First-principles data

[r2SCAN meta-GGA] HfRu6Al5 [Immm, no. 71]: electric field gradient V_zz at Hf = -1.56 ×10²¹ V/m², asymmetry parameter η of the Hf EFG tensor = 0.41, magnitude of e²qQ/h at the Hf site = 127 MHz, Hf NQR frequency ν_NQR (highest line) = 26.8 MHz
[HSE06 hybrid DFT] K3InI4 [Cmmm, no. 65]: calculated minimum direct band gap = 3.63 eV, calculated SOC-corrected band gap = 3.54 eV, calculated lowest direct bandgap including spin-orbit interaction = 3.54 eV
[r²SCAN+U] Cs2NaUBr6 [Fm-3m, no. 225]: conduction-band density-of-states effective mass = 3.5 m₀, N_C (300 K) = 1.6e+20 cm⁻³, splitting between the lowest CB and the next like-spin CB = 0.00 eV, ΔE from CBM to opposite-spin CBM = 0.13 eV, m_h* (DOS) = 19 m₀, 300 K effective density of valence-band states N_V = 2e+21 cm⁻³
[r²SCAN+U] ZnCrTi(PO4)3 [R3c, no. 161]: average Bader charge of Zn = 1.48 e, average Bader charge of Cr = 2.02 e, average Bader charge of Ti = 2.48 e, average Bader charge of P = 3.91 e, average Bader charge of O = -1.47 e
[r²SCAN+U] Ta3V(PO4)6 [P1, no. 1]: ∂E_g/∂p = 0.5 meV/GPa, calculated dE_g/d ln V = -0.04 eV, calculated volume deformation potential of the minimum direct band gap = 0.01 eV, logarithmic volume derivative of the magnetic moment = -0.02, inverse volume compressibility = 70.8 GPa
[r²SCAN+rVV10] RbLuSe2 [R-3m, no. 166]: B/G ratio = 1.57, longitudinal wave velocity = 3.66 km s⁻¹, S-wave velocity V_S = 2.15 km s⁻¹, average acoustic velocity = 2.38 km s⁻¹, Θ_D = 231 K, minimum lattice thermal conductivity = 0.47 W/mK
[r²SCAN+rVV10] GeSiS3 [P21/c, no. 14]: elastic constant C11 = 28.0 GPa, elastic constant C12 = 10.8 GPa, elastic constant C13 = 11.4 GPa, elastic constant C22 = 24.0 GPa, elastic constant C23 = 13.4 GPa, elastic constant C33 = 89.3 GPa
[r2SCAN meta-GGA] FePt6Zn [P4/mmm, no. 123]: ε_2 at 0.5 eV excluding the intraband (Drude) term = 32, ε_2 at 0.75 eV excluding the intraband (Drude) term = 43, ε_2 at 1 eV excluding the intraband (Drude) term = 60, ε_2 at 1.25 eV excluding the intraband (Drude) term = 42, ε_2 at 1.5 eV excluding the intraband (Drude) term = 43, ε_2 at 2 eV excluding the intraband (Drude) term = 32